At the r²SCAN level, an O atom (bonded to 1 In and 2 Ga; 2.98 Å from the defect) at an O vacancy holding one H (charge -1; as H on metal; the missing O was bonded to 1 In, 1 Ga and 2 Zn; nearest metals Ga at 1.2 Å, Ga at 1.7 Å, Ga at 2.8 Å, Zn at 3.0 Å and In at 3.3 Å) in amorphous phase of InGaZnO4 (3 K/ps quench) (remark: not checked against measurements; a learned potential made the glass; it may ionize in a larger cell; metals trap two of the electrons, and in HSE06 such forms are almost never as stable as charge +1; without the cell's charged background, about 0.2 eV higher per unit of positive charge; with the core hole its sign may differ) shows an O 1s binding energy shift in the initial-state approximation, relative to the O mean in the pristine film of 0.20 eV and an O 1s binding energy shift in the initial-state approximation, relative to the same atom without the defect of -0.02 eV.